Simulation summary

* La-doped monoclinic Hf$_{0.5}$Zr$_{0.5}$O$_2$ (P21/c) with La on 6.25% of cation sites and charge-compensating vacancies on 1.56% of O sites, ε$_{xx}$ = ε$_{yy}$ = +3% referred to the polar phase's (001) plane, this phase's own lowest-energy orientation, one SQS realization, Hf$_{15}$Zr$_{15}$La$_2$O$_{63}$: r2SCAN+rVV10 β 99.1 degrees, volume per cation site 35.89 Å³, σ$_{in}$-plane, mean (+ tensile, − compressive) 3.3 GPa
* an isolated pair of neutral W and Tl atoms, lowest electronic state found, spin-unrestricted: scalar-relativistic r2SCAN ⟨S²⟩(R = 1.6 Å) 3.98, ⟨S²⟩(R = 1.8 Å) 3.96, ⟨S²⟩(R = 2 Å) 8.91, ⟨S²⟩(R = 2.2 Å) 9.01, ⟨S²⟩(R = 2.4 Å) 8.79, ⟨S²⟩(R = 2.6 Å) 8.78